HSE06 hybrid DFT predicts that KRhO₂ (R3m) has a calculated band gap of 3.33 eV.

r2SCAN meta-GGA predicts that ErSF (P4/nmm) (remark: not the ground state) has a density of states within about 0.2 eV of the Fermi level of 1.723 states/eV per atom, a spin polarisation near the Fermi level of -91.78 % and a largest spin moment on one atom of 2.851 μB.

PET-OMAD-S (machine-learned potential) predicts that HfGeO₄ (hafnium germanate) (Cmmm) (remark: without LO-TO splitting) has a top optical phonon of 790 cm⁻¹.

HSE06 hybrid DFT gives Nb₈Hf (I4/mmm) an energy of formation of 0.04 eV per atom.

DFT-LDA gives InGa₄P₃As₂ (I4̄m2) a volume of 21.6 Å³ per atom.

DFT (PBEsol) predicts that BaAg₂SnS₂Se₂ (C2) (-2% biaxial strain in the (001) plane) has a volume of 25.2 Å³ per atom.

optB86b-vdW predicts that SrCa₃Sb₄N₄ (Cm) (remark: doubtful: it includes the strain energy of another functional's geometry) has an energy of formation of -0.66 eV per atom.

EAM (force field) predicts that NiAu (P4/nmm) (remark: doubtful: it relaxed to a cell whose proportions differ from the given one's by over 8%; without LO-TO splitting) has a top optical phonon of 223 cm⁻¹.

r²SCAN+D3(BJ)-ATM gives Ba4Ag (Pm-3m) a volume of 58.0 Å³ per atom.

DFT-LDA gives rock-salt zinc(II) oxide (+0.75% uniaxial strain along [001]) an energy relative to the unstrained cell of 0.226 meV/atom and a uniaxial stress, positive in tension of 1.126 GPa.

HSE06 hybrid DFT gives IrNiSn₄ (P4/mmm) a lowest optical phonon at the zone centre (negative if imaginary) of 82.08 cm⁻¹.

r2SCAN meta-GGA gives MoNb2N3 (Cm) a calculated band gap of 0.00 eV.